Simulation summary

clean GaN(10-10) surface, surface Ga atom (bonded to 3 N, and to C of the adsorbate; 0.1 Å above the adsorbate-free surface's top heavy atom) beside intact adsorbed CO, adsorbate coverage of 1.01 per nm² by HSE06 ΔSCF on r2SCAN+rVV10 geometries (remark: its lab check passed, but had no case like this) => E_B(Ga 2p3/2) − E_B(substrate Ga 2p3/2) 0.44 eV
pristine (010) facet of β-phase Ga₂O₃, surface Ga atom (bonded to 3 O, and to N of the adsorbate; level with the adsorbate-free surface's top heavy atom; Ga-O 1.82 to 1.95 Å, Ga-adsorbate N 2.01 Å) beside reacted SiMe2(NMe2)2 (split into C4H12NSi (on Ga and O) and C2H6N (on Ga)), adsorbate coverage of 0.73 per nm² by HSE06 ΔSCF on r2SCAN+rVV10 geometries (remark: its lab check passed, but had no case like this; the surface is metastable, as it has a lower form; other products may be lower) => E_B(Ga 2p3/2) − E_B(substrate Ga 2p3/2) 0.68 eV